Calculated properties

formula	space group	functional	remark	net magnetization [μ_B/atom]
SrAg₄Ga₂	No. 139	r2SCAN+rVV10	-	0.00
LaMg₅Ga₂	No. 71	r2SCAN+rVV10	-	0.00
Ca2FeRuB2	P-4m2	r2SCAN+rVV10	-	0.33
Cu₃Ag	No. 129	BEEF-vdW	-	0.00
SrIrGe₃	No. 107	DFT-r2SCAN	-	0.00
Ti2TaO6	P42/mnm	DFT-r2SCAN	the magnetic order is undecided	0.11
Zn₈CrTi₇N₁₆	No. 1	r2SCANh	the magnetic order is undecided	0.06
Cd7Ga	P-6m2	DFT-r2SCAN	-	0.00
Li₄F₃	No. 166	r2SCAN+D4	-	0.00
Er₃InS₆	No. 36	DFT-r2SCAN	4f moments left out	0.00
Ca₃Pd₂Cu	No. 62	DFT-r2SCAN	-	0.00
CoSiO₃	No. 61	DFT-HSE06	-	0.00
chalcopyrite CuInTe₂	-	r2SCAN+rVV10	-	0.00
Sc8N5	R-3m	r2SCAN+rVV10	-	0.00
La₁₂Ni₂₃Rh₃₆Be	No. 187	DFT-PBEsol	-	0.00
ZnS₂O₆F₂	No. 148	DFT-r2SCAN	-	0.00
SrLa5Te8	I-4	r2SCAN+rVV10	-	0.00
RbPbAsO₄	No. 62	DFT-r2SCAN	-	0.00
Zn24Ga23AlO24N24	Cm	DFT-r2SCAN	-	0.00
Co₂Al₅	No. 194	revTPSS	-	0.00
VCoPt₂	No. 123	DFT-r2SCAN	-	0.03
Rb₆Co₂O₇	No. 14	r2SCAN+U	-	0.00
Cd3ZnSe4	P-43m	DFT-HSE06	-	0.00
Sc₃Zn₂Al	No. 65	DFT-r2SCAN	-	0.00
Ti₃V₂N₃	No. 139	DFT-r2SCAN	-	0.00
K4P3	Cmcm	DFT-r2SCAN	-	0.00
Mn₃Pt₁₂In	No. 123	DFT-r2SCAN	-	0.87
SrGa₄O₇	No. 15	r2SCAN+rVV10	-	0.00
NaCHN₄·H₂O	No. 51	r2SCAN+rVV10	-	0.00
Ga₃₁O₄₅(BO₃)	No. 146	B3LYP	-	0.00
ScHf₂N₃	No. 164	r2SCAN+rVV10	-	0.00
Ta4MoS10	Cmcm	r2SCAN+rVV10	the magnetic order is undecided	0.00